Calculated properties

With PBE0-D3(BJ)/SMD//B3LYP-D4, we obtain for the aqueous cleavage of the Si-O bond of Si(NH2)2(OH)-OSiH3 (a cluster model of silicon oxynitride) by water (helped by H3PO4) (3 further explicit waters, etchant at 1 mol/L, associative path) (remark: this method missed its lab check) a Gibbs free energy of the fourth intermediate (adduct) relative to the separated reactants at 25 °C of -59.6 kJ mol⁻¹.